transition-state theory on r²SCAN+rVV10 run on amorphous SiO2 with 4.1 OH per nm², reaction O-H* + HfCl4 → O-HfCl3* + HCl at a full inhibitor layer of trimethoxy(phenyl)silane (bound by SiPh(OMe)3 + H* → SiC8H11O2* + CH4O; 2.1 per nm²), less one molecule per cell,, 1.45 nm² cell, gas at 10 Pa (remark: not checked against measurements; one patch of a glass that a learned potential made; the reference layer relaxed to a lower form; the slab has a lower form; with estimated vibrations) finished: log10 of the rate constant of desorption of the gaseous product in s⁻¹ (250 °C) = 12.0, log10 of the reaction probability per collision (250 °C) = 0.0